KNaTiF₆ (space group Pna2₁, No. 33); r²SCAN+rVV10; mass per unit volume 2.83 g cm⁻³; decomposition energy (negative if stable) 6 meV/atom; cohesive energy per atom 4.89 eV per atom
MnCuZnP₂ (space group P2₁, No. 4); r²SCAN+rVV10; mass per unit volume 5.72 g cm⁻³; decomposition energy (negative if stable) 89 meV/atom; cohesive energy per atom 3.54 eV per atom; total density of states (TDOS) at E_F 0.22 per eV per atom
SrYMgZr₂N₅ (space group P3m1, No. 156); r²SCAN; mass per unit volume 5.41 g cm⁻³; decomposition energy (negative if stable) 70 meV/atom; cohesive energy per atom 5.89 eV per atom
Y₂In₃N₅ (space group P31m, No. 157); r²SCAN; mass per unit volume 6.26 g cm⁻³; decomposition energy (negative if stable) 83 meV/atom; cohesive energy per atom 4.70 eV per atom; total density of states (TDOS) at E_F 0.02 per eV per atom
Rh2GeS5 (space group P2/m); r²SCAN+rVV10; mass per unit volume 4.98 g cm⁻³; decomposition energy (negative if stable) -51 meV/atom; cohesive energy per atom 4.49 eV per atom
CoCu₂GeAs₃ (space group P-1, No. 2); r²SCAN+rVV10; mass per unit volume 7.31 g cm⁻³; decomposition energy (negative if stable) 97 meV/atom; total density of states (TDOS) at E_F 0.18 per eV per atom
CsAg (space group Pm-3m); r²SCAN; mass per unit volume 4.58 g cm⁻³; decomposition energy (negative if stable) 106 meV/atom; cohesive energy per atom 1.67 eV per atom; total density of states (TDOS) at E_F 0.03 per eV per atom
Cu2CdO2 (space group P-4c2); r²SCAN+rVV10; mass per unit volume 6.45 g cm⁻³; decomposition energy (negative if stable) 161 meV/atom; cohesive energy per atom 3.74 eV per atom
Sr₅O₄ (space group Cmcm, No. 63); r²SCAN; mass per unit volume 4.22 g cm⁻³; decomposition energy (negative if stable) 28 meV/atom; cohesive energy per atom 4.88 eV per atom; total density of states (TDOS) at E_F 0.13 per eV per atom
Y3NiHfN5 (space group P21/c); r²SCAN; mass per unit volume 7.53 g cm⁻³; decomposition energy (negative if stable) -6 meV/atom; cohesive energy per atom 6.36 eV per atom
IrCuSi₂ (space group C2/c, No. 15); PBEsol; mass per unit volume 9.22 g cm⁻³; total density of states (TDOS) at E_F 0.16 per eV per atom
Mg₂Ga₂O₃ (space group P-3m1, No. 164); r²SCAN; mass per unit volume 4.78 g cm⁻³; decomposition energy (negative if stable) 75 meV/atom; cohesive energy per atom 4.66 eV per atom; total density of states (TDOS) at E_F 0.07 per eV per atom
MoCrGa₈ (space group Pm-3m, No. 221); r²SCAN; mass per unit volume 6.26 g cm⁻³; decomposition energy (negative if stable) 0 meV/atom; cohesive energy per atom 3.32 eV per atom; total density of states (TDOS) at E_F 0.06 per eV per atom
GaHf3N5 (space group I-4m2); r²SCAN; mass per unit volume 10.01 g cm⁻³; decomposition energy (negative if stable) 204 meV/atom; cohesive energy per atom 6.50 eV per atom; total density of states (TDOS) at E_F 0.14 per eV per atom
Pd₂SeS (space group Cccm, No. 66); r²SCAN+rVV10; mass per unit volume 7.28 g cm⁻³; decomposition energy (negative if stable) 10 meV/atom; cohesive energy per atom 4.08 eV per atom
InGeSbO6 (space group P312); r²SCAN; mass per unit volume 6.60 g cm⁻³; decomposition energy (negative if stable) 14 meV/atom; cohesive energy per atom 4.62 eV per atom
TiCr₂Ir₃ (space group P4₂/mcm, No. 132); r²SCAN; mass per unit volume 14.35 g cm⁻³; decomposition energy (negative if stable) 21 meV/atom; cohesive energy per atom 6.01 eV per atom; total density of states (TDOS) at E_F 0.77 per eV per atom
B2 PdCu (space group Pm-3m, No. 221); r²SCAN; mass per unit volume 10.67 g cm⁻³; decomposition energy (negative if stable) -15 meV/atom; cohesive energy per atom 4.12 eV per atom; total density of states (TDOS) at E_F 0.55 per eV per atom
γ-lanthanum metaborate, spin-restricted; r²SCAN; mass per unit volume 4.96 g cm⁻³; cohesive energy per atom 6.90 eV per atom [lab value: LaB3O6 (C2/c): density 4.219 g/cm³ (single crystal, calculated from X-ray cell)]
SmAgUO₅ (space group P2₁/c, No. 14); r²SCAN; mass per unit volume 8.15 g cm⁻³; decomposition energy (negative if stable) 13 meV/atom
Mo7B2 (space group Cmmm); r²SCAN; mass per unit volume 9.62 g cm⁻³; decomposition energy (negative if stable) 23 meV/atom; cohesive energy per atom 5.97 eV per atom; total density of states (TDOS) at E_F 0.59 per eV per atom
InTiN2 (space group P3); r²SCAN; mass per unit volume 6.18 g cm⁻³; decomposition energy (negative if stable) 67 meV/atom
SrNi₂C₂ (space group I4/mmm, No. 139); r²SCAN; mass per unit volume 5.96 g cm⁻³; decomposition energy (negative if stable) 313 meV/atom; cohesive energy per atom 5.10 eV per atom; total density of states (TDOS) at E_F 0.48 per eV per atom
ZnIn2S4 (space group I-4); r²SCAN; mass per unit volume 4.15 g cm⁻³; decomposition energy (negative if stable) 12 meV/atom; cohesive energy per atom 3.39 eV per atom [lab value: ZnIn2S4 (layered hexagonal): density 4.38 g/cm³]